crystal & space group & system & theory & remark & result \\
\hline
C15 TaCr2 & - & - & WC & - & density of electronic states g(E) within roughly 0.2 eV on either side of the Fermi level 0.990 states/eV per atom \\
Ba2GaSi & Amm2 & - & r2SCAN & - & density of electronic states g(E) within roughly 0.2 eV on either side of the Fermi level 0.681 states/eV per atom; mean carrier speed at the Fermi energy 2.488 10⁵ m/s; direction-averaged ω_p 2.088 eV; ρ × λ (directional average) 31.53 10⁻¹⁶ Ω m² \\
Co2 Mo1 Ta1 Ti2 & Fmm2, #42 & - & PBEsol & - & density of electronic states g(E) within roughly 0.2 eV on either side of the Fermi level 1.072 states/eV per atom; Voigt–Reuss–Hill shear modulus 60.17 GPa; Hill Young's modulus E_H 164.7 GPa; direction-averaged ω_p 2.701 eV; ρ × λ (directional average) 15.92 10⁻¹⁶ Ω m²; Poisson's ratio from the Hill-averaged bulk and shear moduli 0.369 \\
MgY2Cd & P4mm & - & LAK & - & density of electronic states g(E) within roughly 0.2 eV on either side of the Fermi level 0.969 states/eV per atom; mean carrier speed at the Fermi energy 3.837 10⁵ m/s \\
Mg1 Rh1 Ti2 & P4mm, #99 & P = 6 GPa & PBEsol & - & density of electronic states g(E) within roughly 0.2 eV on either side of the Fermi level 0.446 states/eV per atom; mean carrier speed at the Fermi energy 3.654 10⁵ m/s \\
Cd1 Cu1 O1 S1 & P4/nmm, #129 & (100) biaxial strain, ε = +1.5% & r2SCAN & - & density of electronic states g(E) within roughly 0.2 eV on either side of the Fermi level 0.242 states/eV per atom; energy relative to the unstrained structure 2.027 meV per atom; average in-plane stress (tensile positive) 1.522 GPa \\
LaGeAl3 & I4mm & - & r2SCAN & - & density of electronic states g(E) within roughly 0.2 eV on either side of the Fermi level 0.326 states/eV per atom; direction-averaged ω_p 4.663 eV; ħω_p,ab 4.307 eV; intraband plasma energy for polarisation parallel to the c axis 5.304 eV; ρ × λ (directional average) 17.45 10⁻¹⁶ Ω m²; in-plane ρ_0 × λ (⊥ c) 20.19 10⁻¹⁶ Ω m² \\
Au1 Hf1 Ti2 & P4/mmm, #123 & - & r2SCAN & - & density of electronic states g(E) within roughly 0.2 eV on either side of the Fermi level 0.936 states/eV per atom; mean carrier speed at the Fermi energy 2.327 10⁵ m/s \\
C4 Nb1 Zr3 & Cmmm, #65 & - & optB88-vdW & - & density of electronic states g(E) within roughly 0.2 eV on either side of the Fermi level 0.250 states/eV per atom \\
In1 Lu2 S1 & R-3m, #166 & - & r2SCAN & - & density of electronic states g(E) within roughly 0.2 eV on either side of the Fermi level 0.396 states/eV per atom; mean carrier speed at the Fermi energy 5.544 10⁵ m/s; direction-averaged ω_p 4.233 eV; ħω_p,ab 4.496 eV; intraband plasma energy for polarisation parallel to the c axis 3.650 eV; ρ × λ (directional average) 17.82 10⁻¹⁶ Ω m² \\
Rh1 Sc2 Zn1 & P4/mmm, #123 & - & LDA & - & density of electronic states g(E) within roughly 0.2 eV on either side of the Fermi level 0.642 states/eV per atom \\
CuAg4Sn & C2/m & - & PBEsol & - & density of electronic states g(E) within roughly 0.2 eV on either side of the Fermi level 0.269 states/eV per atom; Voigt–Reuss–Hill shear modulus 19.99 GPa; Hill Young's modulus E_H 56.53 GPa; Poisson's ratio from the Hill-averaged bulk and shear moduli 0.414; longitudinal sound speed in the polycrystalline material 3.669 km s⁻¹; shear sound speed (polycrystalline) 1.406 km s⁻¹ \\
hexagonal close-packed palladium & - & - & LDA (VWN) & - & density of electronic states g(E) within roughly 0.2 eV on either side of the Fermi level 2.349 states/eV per atom; mean carrier speed at the Fermi energy 2.548 10⁵ m/s \\
Al4RhNi & I422 & - & AM05 & - & density of electronic states g(E) within roughly 0.2 eV on either side of the Fermi level 0.419 states/eV per atom \\
Y2IrCuC & P4/mmm & on the lattice of Y2IrAuC & HSE06 & - & density of electronic states g(E) within roughly 0.2 eV on either side of the Fermi level 0.293 states/eV per atom \\
Fe1 Mg2 & Cmcm, #63 & - & rMS-RPBEl & - & density of electronic states g(E) within roughly 0.2 eV on either side of the Fermi level 0.490 states/eV per atom; spin polarization around the Fermi energy -35.18 %; largest on-site spin moment 2.649 μB \\
Au1 Mo1 Pt2 & P4/mmm, #123 & - & TPSS & - & density of electronic states g(E) within roughly 0.2 eV on either side of the Fermi level 0.652 states/eV per atom; mean carrier speed at the Fermi energy 4.805 10⁵ m/s \\
Ge1 Si3 Sn2 & P3m1, #156 & (0001) biaxial strain, ε = -0.75% & PBEsol+SOC & - & density of electronic states g(E) within roughly 0.2 eV on either side of the Fermi level 0.025 states/eV per atom \\
C3 Si2 V1 & P3m1, #156 & - & rev-vdW-DF2+SOC & - & density of electronic states g(E) within roughly 0.2 eV on either side of the Fermi level 0.412 states/eV per atom; largest on-site spin moment 0.457 μB; largest orbital moment magnitude on any atom 0.008 μB \\
Pd2 Sn3 & P-3m1, #164 & - & HISS & - & density of electronic states g(E) within roughly 0.2 eV on either side of the Fermi level 0.351 states/eV per atom \\
Al3 Ni2 Ti1 & P4/mmm, #123 & lattice fixed to that of CoNi2Al3 & r2SCAN & - & density of electronic states g(E) within roughly 0.2 eV on either side of the Fermi level 0.422 states/eV per atom \\
Ag1 Cu4 Li5 & Cmmm, #65 & [100] axis strained uniaxially by -2.25% & HSE12 & - & density of electronic states g(E) within roughly 0.2 eV on either side of the Fermi level 0.243 states/eV per atom; σ (uniaxial, tension positive) -1.622 GPa \\
Ga2 Ru3 Ta1 & P4/mmm, #123 & - & HISS & doubtful & density of electronic states g(E) within roughly 0.2 eV on either side of the Fermi level 0.217 states/eV per atom \\
TiSSe & P21/m & - & r2SCAN+SOC & - & density of electronic states g(E) within roughly 0.2 eV on either side of the Fermi level 0.156 states/eV per atom \\